rhombohedral Ga2N4ScY (R-3m, rhombohedral) by rVV10 => harmonic mean of the directional hole effective masses 0.685 m₀
trigonal Al3AsP2 (P3m1, trigonal) by PBEsol => harmonic mean of the directional hole effective masses 0.307 m₀, isotropic shear modulus μ (Hill approximation) 43.60 GPa, isotropic Young's modulus in the Voigt–Reuss–Hill (VRH) scheme 111.0 GPa, elastic stiffness c11 148.5 GPa, elastic stiffness c12 52.97 GPa
tetragonal I2NaTl (P4/mmm, tetragonal) by LDA => harmonic mean of the directional hole effective masses 0.534 m₀
tetragonal O2SnZn (I4mm, tetragonal) by LDA (VWN) => harmonic mean of the directional hole effective masses 0.495 m₀
pyrite-type Se2Zn (Pa-3, cubic), -1% uniaxial strain along [110] by PBEsol => harmonic mean of the directional hole effective masses 0.342 m₀, strain energy Es 0.565 meV/atom, applied uniaxial stress (σ > 0 for tension) -0.883 GPa
cubic ordered Sn0.5Ge2.5N4 (F-43m, cubic), -0.8% uniaxial strain along [001] by PBE (remark: doubtful) => harmonic mean of the directional hole effective masses 0.953 m₀
InScAl2N4 (P3m1) by rVV10 => harmonic mean of the directional hole effective masses 0.822 m₀
rhombohedral GaInO6Y2 (R3, rhombohedral) by PBE (remark: doubtful) => harmonic mean of the directional hole effective masses 2.551 m₀
monoclinic LaO6Pb2Ta (C2/m, monoclinic), +1.5% biaxial strain in the (001) plane by PBEsol => harmonic mean of the directional hole effective masses 0.794 m₀, strain energy Es 2.633 meV/atom, average in-plane stress (tensile positive) 1.850 GPa
rhombohedral BaFe2O6Ti (R3, rhombohedral) by PBE+U (remark: doubtful) => harmonic mean of the directional hole effective masses 1.556 m₀
tetragonal HIRb2 (P4/mmm, tetragonal), at 1 GPa by PBEsol => harmonic mean of the directional hole effective masses 0.785 m₀
Ga2Al3P2As3 (R3m), +1% uniaxial strain along [1-100] by LDA => harmonic mean of the directional hole effective masses 0.204 m₀
cubic AgCl6CsRbSb (F-43m, cubic) by PBEsol => harmonic mean of the directional hole effective masses 0.359 m₀
AlB5N6 (Cm), +2.4% biaxial strain in the (001) plane, other dimensions held by GFN1-xTB (tight binding) (remark: doubtful) => harmonic mean of the directional hole effective masses 2.151 m₀
monoclinic Ag4Br5Na (C2/m, monoclinic), +1.6% biaxial strain in the (001) plane by WC (remark: doubtful) => harmonic mean of the directional hole effective masses 0.652 m₀
monoclinic MnS2Zn (Cm, monoclinic), +1.5% biaxial strain in the (001) plane by PBEsol => harmonic mean of the directional hole effective masses 1.269 m₀, max. atomic spin moment ms 4.024 μ_B, strain energy Es 2.641 meV/atom, average in-plane stress (tensile positive) 1.517 GPa
Pt2S2Se4Ti, two-dimensional structure, +1% uniaxial strain along a shortest lattice vector by GFN1-xTB (tight binding) => harmonic mean of the directional hole effective masses 0.868 m₀, strain energy Es 0.456 meV/atom, uniaxial stress (tension positive) 0.410 N/m
orthorhombic ordered Sc0.75In0.25N (Cmmm, orthorhombic), -2.4% biaxial strain in the (001) plane by PBEsol => harmonic mean of the directional hole effective masses 0.382 m₀, strain energy Es 19.52 meV/atom, average in-plane stress (tensile positive) -11.72 GPa
orthorhombic MgO5SiSn (Amm2, orthorhombic), +1.6% uniaxial strain along [001] by r²SCAN (remark: doubtful) => harmonic mean of the directional hole effective masses 2.775 m₀
Si2N2O (Cmc21) by revPBE+D3 => harmonic mean of the directional hole effective masses 2.323 m₀
monoclinic Na4O3Sn (Cc, monoclinic), -2.4% biaxial strain in the (100) plane, other dimensions held by PBEsol+D3(BJ) => harmonic mean of the directional hole effective masses 2.153 m₀, strain energy Es 5.954 meV/atom, average in-plane stress (tensile positive) -2.719 GPa
ceria (CeO2) (Fm-3m), +1% biaxial strain in the (111) plane by PBEsol (remark: doubtful) => harmonic mean of the directional hole effective masses 1.363 m₀
Cs2S3 (Cmc21) by GLLB-SC => harmonic mean of the directional hole effective masses 4.991 m₀
orthorhombic ordered Sn0.5Ge0.5Se (Pmc21, orthorhombic) by SCAN => harmonic mean of the directional hole effective masses 0.358 m₀